First-principles data

According to DFT (PBEsol), the (110) surface of AlPdLi2 (space group No. 216) has an electron work function of 3.9 eV.
At the r2SCAN meta-GGA level, the (131) surface of Ti5MgN6 (space group No. 12) shows an electron work function of 2.7 eV.
At the r²SCAN+rVV10 level, the (131) surface of Bi2Ca (space group No. 63) shows an electron work function of 4.0 eV.
According to r2SCAN meta-GGA, the (331) surface of Pd2AuHg (space group Fm-3m) has an electron work function of 4.8 eV.